## Ti2Mo (space group I4/mmm), Hf substituting for Ti, 1 in 18
r2SCAN+SOC results
electronic DOS in a window of about ±0.4 eV centered on the Fermi energy: 1.345 states/eV per atom

## TiS (space group P-6m2)
WC results
electronic DOS in a window of about ±0.4 eV centered on the Fermi energy: 0.351 states/eV per atom

## MgNi₃B (space group Pm3̄m, No. 221)
DFT-PBEsol results
remark: doubtful: the average over energy may be far from the value at the Fermi level itself, and can even change the other way
electronic DOS in a window of about ±0.4 eV centered on the Fermi energy: 0.549 states/eV per atom

## Pd₃Te₂Se₂ (space group Cm, No. 8)
rev-vdW-DF2 results
electronic DOS in a window of about ±0.4 eV centered on the Fermi energy: 0.513 states/eV per atom

## V₃Pd₂ (space group I4/mmm, No. 139), Cᵢ×, cell size N_atoms = 25
hybrid DFT (HSE06) results
electronic DOS in a window of about ±0.4 eV centered on the Fermi energy: 0.563 states/eV per atom

## Ti₅Ta₃C₄ (space group R3m, No. 160)
hybrid DFT (HSE06) results
electronic DOS in a window of about ±0.4 eV centered on the Fermi energy: 0.443 states/eV per atom

## Ta2WMo (space group Fm-3m)
optB88-vdW results
electronic DOS in a window of about ±0.4 eV centered on the Fermi energy: 0.733 states/eV per atom

## ScV₂B₆ (space group P6/mmm, No. 191), Sc_V×, cell size N_atoms = 27
DFT (r2SCAN) results
electronic DOS in a window of about ±0.4 eV centered on the Fermi energy: 0.235 states/eV per atom

## ZrPtSe₂Te₂ (space group P3m1, No. 156)
rVV10 results
electronic DOS in a window of about ±0.4 eV centered on the Fermi energy: 0.271 states/eV per atom

## Sc₅Sb₄Bi (space group Immm, No. 71), Sn_Sb (site 2 of 2), Sn doping level: 25%
hybrid DFT (HSE06) results
electronic DOS in a window of about ±0.4 eV centered on the Fermi energy: 0.230 states/eV per atom

## Ag₅Sn (space group R32, No. 155)
AM05 results
electronic DOS in a window of about ±0.4 eV centered on the Fermi energy: 0.271 states/eV per atom

## Au4Ag3Al (space group P4/mmm), neutral Au vacancy (12-fold site), 32-atom cell
DFT (r2SCAN) results
electronic DOS in a window of about ±0.4 eV centered on the Fermi energy: 0.275 states/eV per atom

## Y₂Zr₂N₃ (space group P1̄, No. 2), V_N× (next to 3 Y and 3 Zr), cell size N_atoms = 35
BEEF-vdW results
electronic DOS in a window of about ±0.4 eV centered on the Fermi energy: 0.468 states/eV per atom

## TmNi4Au (space group F-43m), neutral Au-on-Tm antisite, 24-atom cell
hybrid DFT (HSE06) results
electronic DOS in a window of about ±0.4 eV centered on the Fermi energy: 0.376 states/eV per atom
spin polarisation of the electronic states near the Fermi level: -31.96 %
largest on-site spin moment: 1.889 Bohr magnetons

## Ga₄Al₄N₇As (space group Cm, No. 8)
SCAN results
electronic DOS in a window of about ±0.4 eV centered on the Fermi energy: 0.033 states/eV per atom

## Be12Mo (space group I4/mmm), neutral Be vacancy (12-fold site), 52-atom cell
DFT (r2SCAN) results
electronic DOS in a window of about ±0.4 eV centered on the Fermi energy: 0.174 states/eV per atom

## NbAgIn₂ (space group P4/mmm, No. 123), V_In×, cell size N_atoms = 32
DFT-PBEsol results
electronic DOS in a window of about ±0.4 eV centered on the Fermi energy: 0.406 states/eV per atom

## Ni, Hᵢ×, cell size N_atoms = 27
WC results
electronic DOS in a window of about ±0.4 eV centered on the Fermi energy: 1.477 states/eV per atom
spin polarisation of the electronic states near the Fermi level: -62.82 %
total magnetization of the cell: 15.8 Bohr magnetons
largest on-site spin moment: 0.647 Bohr magnetons

## BaNiGe3 (space group Fmm2)
DFT (LDA) results
electronic DOS in a window of about ±0.4 eV centered on the Fermi energy: 0.378 states/eV per atom

## SnSi₃CGe₃ (space group Pm, No. 6), Bi_Ge (site 3 of 6), sublattice concentration 1/12
hybrid DFT (HSE06) results
electronic DOS in a window of about ±0.4 eV centered on the Fermi energy: 0.072 states/eV per atom

## LaMnRuP₂ (space group I4̄m2, No. 119)
r2SCAN+SOC results
electronic DOS in a window of about ±0.4 eV centered on the Fermi energy: 0.658 states/eV per atom

## Pt₄Ni₈Al₁₁Ga (space group I4/mmm, No. 139)
DFT (r2SCAN) results
electronic DOS in a window of about ±0.4 eV centered on the Fermi energy: 0.388 states/eV per atom

## Ti₅NbAl₆ (space group Immm, No. 71)
DFT (LDA) results
electronic DOS in a window of about ±0.4 eV centered on the Fermi energy: 0.811 states/eV per atom

## ZrVCu₂Ge₄ (space group P4mm, No. 99), Ga_Ge (next to 4 Cu and 4 V), sublattice concentration 1/16
r2SCAN+SOC results
electronic DOS in a window of about ±0.4 eV centered on the Fermi energy: 0.322 states/eV per atom

## SrYSb (space group I4/mmm, No. 139)
DFT (LDA) results
electronic DOS in a window of about ±0.4 eV centered on the Fermi energy: 1.036 states/eV per atom

## Fe₃Co₄NiB₄ (space group Amm2, No. 38), Cr_Fe (next to 4 B, 6 Co, 4 Fe and 1 Ni), sublattice concentration 1/9
hybrid DFT (HSE06) results
electronic DOS in a window of about ±0.4 eV centered on the Fermi energy: 0.266 states/eV per atom
spin polarisation of the electronic states near the Fermi level: -23.36 %
total magnetization of the cell: 42.63 Bohr magnetons
largest on-site spin moment: 2.877 Bohr magnetons

## PdGa (space group P2₁3, No. 198), Al_Ga, sublattice concentration 1/16
HISS results
electronic DOS in a window of about ±0.4 eV centered on the Fermi energy: 0.231 states/eV per atom

## Ru7CoAl8 (space group Cmmm), neutral Co-on-Ru antisite (site 1 of 4), 32-atom cell
vdW-DF-C09 results
electronic DOS in a window of about ±0.4 eV centered on the Fermi energy: 0.755 states/eV per atom

## Zr₄NbGa₃ (space group I4/mcm, No. 140)
DFT (r2SCAN) results
electronic DOS in a window of about ±0.4 eV centered on the Fermi energy: 0.910 states/eV per atom

## ζ′-Au₅Sn
hybrid DFT (HSE06) results
electronic DOS in a window of about ±0.4 eV centered on the Fermi energy: 0.222 states/eV per atom

## NbMo₂ (space group Fd3̄m, No. 227)
DFT-PBEsol results
electronic DOS in a window of about ±0.4 eV centered on the Fermi energy: 1.071 states/eV per atom
highest Gamma-point phonon wavenumber of the calculated cell: 366.2 cm-1

## MoPd₉Ag₂ (space group P4/mmm, No. 123), Pt_Pd (site 1 of 4), sublattice concentration 1/18
r2SCAN+rVV10 results
electronic DOS in a window of about ±0.4 eV centered on the Fermi energy: 0.911 states/eV per atom